Calculated properties

r2SCAN+SOC run on cubic Ge3As4 (P-43m) finished: volume = 23.3 Å³/atom